DFT results

Compound; Space group; Case; Theory; Remark; Result
Ge1 Mo3 Nb3 Pb1; #146; +3% strain along the [0001] axis, no transverse cell relaxation; r2SCAN meta-GGA; -; "density of states within about 0.2 eV of the Fermi level 0.432 states/eV per atom; energy relative to the unstrained cell 13.81 meV/atom; uniaxial stress, positive in tension 8.357 GPa"
V2PtPdGa2; P-6m2; -; r2SCAN meta-GGA; "not the ground state; doubtful"; density of states within about 0.2 eV of the Fermi level 0.797 states/eV per atom
Al3 Bi3 In1 P1; #25; -; DFT (PBEsol); -; density of states within about 0.2 eV of the Fermi level 0.065 states/eV per atom
Al4 Ni5 W1; #123; -; HSE06 hybrid DFT; -; density of states within about 0.2 eV of the Fermi level 0.444 states/eV per atom
Au2 Ga2 Sr1; #129; pressure: 3 GPa; r2SCAN meta-GGA; -; density of states within about 0.2 eV of the Fermi level 0.410 states/eV per atom
Al1 La2 Se6 Ti1; #225; -; AM05; -; density of states within about 0.2 eV of the Fermi level 0.656 states/eV per atom
Cr1 Ru3; #25; -; DFT-LDA; -; "density of states within about 0.2 eV of the Fermi level 1.003 states/eV per atom; mean Fermi velocity 3.841 10⁵ m/s"
ordered W0.25Mo0.75; #10; -; WC; -; "density of states within about 0.2 eV of the Fermi level 0.594 states/eV per atom; mean Fermi velocity 7.038 10⁵ m/s"
Cu1 Pd2 Sn4; #166; (11-20) in-plane biaxial strain of +1%; r2SCAN meta-GGA; -; "density of states within about 0.2 eV of the Fermi level 0.359 states/eV per atom; energy relative to the unstrained cell 1.449 meV/atom; mean in-plane stress, positive in tension 1.099 GPa"
Sr3Zn2Sn2; Immm; +1.5% biaxial strain in the (001) plane; BEEF-vdW; -; "density of states within about 0.2 eV of the Fermi level 0.442 states/eV per atom; energy relative to the unstrained cell 2.658 meV/atom; mean in-plane stress, positive in tension 0.956 GPa"
Mo4 Nb2 Ti3; #164; -; r2SCAN meta-GGA; -; density of states within about 0.2 eV of the Fermi level 1.023 states/eV per atom
Ga1 Li2 Rh1; #216; -; HSE12s; -; "density of states within about 0.2 eV of the Fermi level 0.278 states/eV per atom; mean Fermi velocity 9.394 10⁵ m/s"
Al5 Ir4 Mn1; #123; -; DFT-LDA; -; "density of states within about 0.2 eV of the Fermi level 0.322 states/eV per atom; spin polarisation near the Fermi level -60.56 %; largest spin moment on one atom 1.278 μB"
BaAgAl6; P4/mmm; -; WC; -; density of states within about 0.2 eV of the Fermi level 0.287 states/eV per atom
As1 In1; #194; -; BLYP; -; "density of states within about 0.2 eV of the Fermi level 0.548 states/eV per atom; mean Fermi velocity 6.374 10⁵ m/s"
TaTi2Se6; C2/m; -; HSEsol; -; density of states within about 0.2 eV of the Fermi level 0.290 states/eV per atom